Simulation summary

Formula & Symmetry & Functional & Result \\
\hline
Ir4Al8B & I41/acd & DFT-r2SCAN & nearest neighbours (Ir–B) 2.16 Å; nearest neighbours (Ir–Al) 2.57 Å \\
Zn(H2SO4)2(HSO4)2 & P21/c & r2SCAN+rVV10 & nearest neighbours (H–O) 1.00 Å; nearest neighbours (S–O) 1.44 Å; nearest neighbours (Zn–O) 2.04 Å \\
La$_{2}$Pd$_{2}$Pt$_{4}$Si & #139 & DFT-r2SCAN & nearest neighbours (Pt–Si) 2.37 Å; nearest neighbours (Pd–Si) 2.41 Å; nearest neighbours (La–Pt) 3.11 Å \\
Y$_{2}$MgSn & #123 & DFT-r2SCAN & nearest neighbours (Y–Mg) 3.30 Å; nearest neighbours (Y–Sn) 3.30 Å \\
Li4CoFeO6 & P1 & r2SCAN+U & nearest neighbours (Co–O) 1.82 Å; nearest neighbours (Fe–O) 1.87 Å; nearest neighbours (Li–O) 1.97 Å \\
AgAu$_{5}$Ge & #123 & DFT-r2SCAN & nearest neighbours (Au–Ge) 2.63 Å; nearest neighbours (Ag–Au) 2.90 Å; nearest neighbours (Au–Au) 2.90 Å \\
CaIn$_{2}$S$_{4}$ (calcium indium sulfide) & #66 & DFT-r2SCAN & nearest neighbours (In–S) 2.43 Å; nearest neighbours (Ca–S) 3.00 Å \\
NaAgRhF$_{6}$ & #102 & DFT-r2SCAN & nearest neighbours (Rh–F) 1.93 Å; nearest neighbours (Na–F) 2.24 Å; nearest neighbours (Ag–F) 2.25 Å \\
Ag$_{2}$ZnI$_{4}$ (silver tetraiodozincate) & #121 & r2SCAN+rVV10 & nearest neighbours (Zn–I) 2.62 Å; nearest neighbours (Ag–I) 2.82 Å \\
RbPuIrO$_{6}$ & #12 & r2SCAN+U & nearest neighbours (Ir–O) 1.89 Å; nearest neighbours (Pu–O) 1.91 Å; nearest neighbours (Rb–O) 3.07 Å \\
GaAl & C2/m & DFT-r2SCAN & nearest neighbours (Ga–Al) 2.84 Å \\
LiInGaCl5 & C2/c & r2SCAN+rVV10 & nearest neighbours (Ga–Cl) 2.18 Å; nearest neighbours (Li–Cl) 2.32 Å; nearest neighbours (In–Cl) 2.79 Å \\
VCrFeGe & #216 & DFT-r2SCAN & nearest neighbours (Cr–Ge) 2.50 Å; nearest neighbours (V–Cr) 2.50 Å; nearest neighbours (V–Fe) 2.50 Å \\
Sn3P4 & C2/m & DFT-r2SCAN & nearest neighbours (P–P) 2.13 Å; nearest neighbours (Sn–P) 2.58 Å \\
Ca$_{2}$LaSi$_{6}$ & #191 & DFT-r2SCAN & nearest neighbours (Si–Si) 2.34 Å; nearest neighbours (Ca–Si) 3.20 Å; nearest neighbours (La–Si) 3.21 Å \\
BaIn$_{2}$Ge$_{2}$ & #164 & DFT-r2SCAN & nearest neighbours (In–Ge) 2.75 Å; nearest neighbours (Ba–Ge) 3.37 Å \\
ScZrCoSi2 & C2/m & DFT-r2SCAN & nearest neighbours (Co–Si) 2.25 Å; nearest neighbours (Sc–Si) 2.70 Å; nearest neighbours (Zr–Si) 2.74 Å \\
La$_{6}$SbO$_{12}$ & #148 & DFT-r2SCAN & nearest neighbours (Sb–O) 2.03 Å; nearest neighbours (La–O) 2.34 Å \\
K$_{2}$ZnGeO$_{4}$ & #29 & DFT-r2SCAN & nearest neighbours (Ge–O) 1.76 Å; nearest neighbours (Zn–O) 1.94 Å; nearest neighbours (K–O) 2.61 Å \\
CsRb$_{2}$MnO$_{4}$ & #121 & r2SCAN+U & nearest neighbours (Mn–O) 1.70 Å; nearest neighbours (Rb–O) 2.74 Å; nearest neighbours (Cs–O) 3.18 Å \\
C$_{16}$H$_{8}$Br$_{2}$F$_{4}$N$_{2}$ & #2 & r2SCAN+rVV10 & nearest neighbours (C–H) 1.08 Å; nearest neighbours (C–F) 1.33 Å; nearest neighbours (C–N) 1.33 Å; nearest neighbours (C–C) 1.39 Å; nearest neighbours (C–Br) 1.87 Å \\
Rb3Bi(PO4)2 & P-3m1 & DFT-r2SCAN & nearest neighbours (P–O) 1.51 Å; nearest neighbours (Bi–O) 2.34 Å; nearest neighbours (Rb–O) 2.70 Å \\
Tl$_{2}$HgGe$_{2}$Cl$_{6}$ & #2 & r2SCAN+rVV10 & nearest neighbours (Ge–Cl) 2.34 Å; nearest neighbours (Tl–Cl) 3.01 Å; nearest neighbours (Hg–Ge) 3.07 Å \\
CaNi2Ir3 & P6/mmm & DFT-r2SCAN & nearest neighbours (Ni–Ir) 2.51 Å; nearest neighbours (Ca–Ni) 3.00 Å \\